First-principles data

crystal	theory	remark	crossing barrier from the upper face to the lower face, with the landed adatom as initial state [eV]	penetration barrier from below, relative to the landing site [eV]
one Cs atom on suspended single-layer 1H-MoSe2 with a vacancy cluster of one Mo plus three nearest-neighbour Se atoms, cut from the top face	RPBE on r2SCAN+rVV10 geometries	not checked against measurements	4.23	4.05